Calculated properties

Formula	Symmetry	System	observed	Functional	Remark	Result
ZrRhAs	P4/nmm	-	-	PBEsol	-	lowest optical phonon at the zone centre (negative if imaginary) -50.52 cm⁻¹
BaCrS2O8	R-3	-	-	MACE-MPA-0 (machine-learned potential)	-	lowest optical phonon at the zone centre (negative if imaginary) -102.5 cm⁻¹
PdCo2PtIn2	P3m1	-	-	HSE06	-	computed band gap 0.00 eV
hexagonal MgLaPd	P-62m, No. 189	-	a = 7.736 Å (ZrNiAl type)	r²SCAN	-	lattice constant a 7.750 Å; lattice constant c 4.152 Å; density 6.220 g/cm³; mean distance to the nearest neighbour 2.939 Å
orthorhombic Pt3Cu2Al	Cmmm, No. 65	-	-	SG4	-	volume 13.5 Å³ per atom
Ge3Si7	Cm	on the lattice of Sn3Si7	-	HSE06	-	computed smallest direct gap 1.574 eV
rhombohedral KIrS2	R-3m, No. 166	-	-	r²SCAN	-	computed band gap 1.49 eV
trigonal Ni2In	P-3m1, No. 164	-	-	PET-OMat-S (machine-learned potential)	-	lowest optical phonon at the zone centre (negative if imaginary) 80.14 cm⁻¹
tetragonal KHg4Bi3	P4/mmm, No. 123	(001) in-plane biaxial strain of -3%	-	r²SCAN	-	volume 32.4 Å³ per atom
rhombohedral Mg3Hg2SeTe4	R3m, No. 160	-	-	SevenNet-0 (machine-learned potential)	-	energy of formation -0.64 eV per atom
La2Pd3CuGa4	P-4m2	-	-	PET-OMAD-S (machine-learned potential)	doubtful: it relaxed to a cell whose proportions differ from the given one's by over 8%	energy of formation -0.70 eV per atom
tetragonal Ba2SrFeSe6	I4/m, No. 87	-	-	r²SCAN	-	net moment 0.40 μB per atom
pyrite-type SiN2	-	-2.4% [001] uniaxial strain	-	mBEEF	doubtful	hole mass (harmonic mean over directions) 0.720 m_e
tetragonal SrO3	P-42_1m, No. 113	-	-	r²SCAN	-	bulk modulus 83 GPa
rhombohedral Sr8AuN4	R-3m, No. 166	+2.4% shear, axes [11-20] and [0001]	-	MACE-MPA-0 (machine-learned potential)	-	energy relative to the unstrained cell 0.548 meV/atom; shear stress 0.253 GPa
hexagonal Pd6SiC2	P-6, No. 174	-	-	r²SCAN+rVV10	-	density of states within about 0.2 eV of the Fermi level 0.292 states/eV per atom
cubic KReF6	Fm-3m, No. 225	-	-	SCAN+rVV10	-	spin polarisation near the Fermi level 100 %; largest spin moment on one atom 1.625 μB
cubic Ba2SnTiO6	Fm-3m, No. 225	lattice fixed to that of Pb2SnTiO6	-	r²SCAN	-	mean distance to the nearest neighbour 2.143 Å; mean distance from the Ba site to its 12 nearest neighbours 2.836 Å
trigonal CsMnFeCl6	P-31c, No. 163	-	-	MACE-MPA-0 (machine-learned potential)	not the ground state	bulk modulus 17 GPa
cubic Ba6SnO8	Fm-3m, No. 225	lattice fixed to that of Sr6SnO8	-	SevenNet-0 (machine-learned potential)	-	shear modulus (Hill average) 39.51 GPa; Young's modulus (Hill average) 109.5 GPa; elastic constant C11 257.8 GPa; elastic constant C12 110.9 GPa; elastic constant C44 25.39 GPa; Poisson's ratio (Hill average) 0.386
AlBiS	Cmc21	-	-	PBEsol	-	density of states within about 0.2 eV of the Fermi level 0.139 states/eV per atom
rhombohedral Ca3Sn2GeF18	R32, No. 155	lattice fixed to that of Sr3Sn2GeF18	-	GW (G0W0@r²SCAN)	-	computed smallest direct gap 9.788 eV; median energy of the optical transitions 18.43 eV
monoclinic CuCd2ScTe4	C2, No. 5	-	-	HSE06	-	computed band gap 2.28 eV
monoclinic CsScH2P2O8	P2_1/c, No. 14	+4.5% [100] uniaxial strain	-	PBEsol	-	lowest optical phonon at the zone centre (negative if imaginary) 31.42 cm⁻¹; mean electronic relative permittivity 2.910; long-wavelength refractive index (mean over directions) 1.706
Ni4IrCu2	C2/m	-	-	PBEsol	without LO-TO splitting	top optical phonon 283 cm⁻¹
rhombohedral VWZr2C4	R-3m, No. 166	-	-	N12	-	volume 10.8 Å³ per atom
trigonal Y2H2BrI3	P-3m1, No. 164	P-3m1 ordered phase, 5% dissimilar pairs	-	rev-vdW-DF2	-	energy of formation -1.55 eV per atom
ReNiSn	P-43m	at 20 GPa	-	r²SCAN	-	net moment 0.15 μB per atom
trigonal NbMoSi2C4	P3m1, No. 156	P3m1 ordered phase, 40% dissimilar pairs	-	r²SCAN	-	lattice constant a 3.161 Å; lattice constant c 11.08 Å; density 5.077 g/cm³; mean distance to the nearest neighbour 1.946 Å
tetragonal Fe8Ag	I4/mmm, No. 139	(001) in-plane biaxial strain of -3.6%	-	PBEsol	-	lattice constant a 8.259 Å; lattice constant c 3.056 Å; density 8.836 g/cm³; mean distance to the nearest neighbour 2.406 Å; shortest distance from Fe to its first shell of neighbours 2.324 Å; longest distance from Fe to its first shell of neighbours 3.056 Å
tetragonal TaMnRu6	P4/mmm, No. 123	-	-	MACE-MPA-0 (machine-learned potential)	-	elastic constant C44 155.3 GPa; Poisson's ratio (Hill average) 0.301; longitudinal speed of sound in a polycrystal 5.894 km/s; transverse speed of sound in a polycrystal 3.144 km/s; elastic Debye temperature 429.5 K
cubic NpTe	Fm-3m, No. 225	-	-	LDA (VWN)	-	density of states within about 0.2 eV of the Fermi level 4.622 states/eV per atom; mean Fermi velocity 0.740 10⁵ m/s; spin polarisation near the Fermi level 89.95 %; largest spin moment on one atom 3.861 μB